Crystal & Space group & Method & Hyperbolic bandwidth [eV] & Average interband contribution to Im(ε) in the 800–2500 nm range \\
\hline
Sc2ZrAl & I4/mmm & r2SCAN & 0.00 & 36 \\
Sr$_2$Ag$_2$Ge & C2/c & r2SCAN & 0.00 & 33 \\
SrYAu & P4/nmm & r2SCAN & 0.00 & 18 \\
Y$_4$BiAs$_2$Se & P2/m & r2SCAN+rVV10 & 0.00 & 2.4 \\
ScZrPdZn & P4mm & r2SCAN & 0.00 & 42 \\
Ni$_5$GeP$_2$ & Immm & r2SCAN & 0.00 & 41 \\
La5Sb4S & I4/m & r2SCAN+rVV10 & 0.00 & 2.6 \\
Nb$_{14}$MoPt & P4/mmm & r2SCAN & 0.00 & 46 \\
Rh$_2$Cu$_2$Zn$_3$ & R$\bar{3}$m & r2SCAN & 0.00 & 33 \\
ScMg2Rh3 & P-3m1 & r2SCAN & 0.00 & 24 \\
Sr$_2$Au$_4$GaGe$_3$ & P$\bar{4}$m2 & r2SCAN & 0.00 & 28 \\
Ba$_2$Ag$_{15}$Ga$_2$ & R$\bar{3}$m & r2SCAN & 0.00 & 51 \\